## rhombohedral antimony(III) selenide (R-3m), sheet, thickness of 2 layers
PBE+D3(BJ) results
calculated direct band gap: 0.337 eV
lab value: bulk Sb2Se3 (phase not stated): smallest direct gap 1.17 eV (polycrystal, stoichiometric)

## cesium palladium selenide Cs2Pd3Se4 (Fmmm)
rev-vdW-DF2 results
average volume per atom: 29 Å³/atom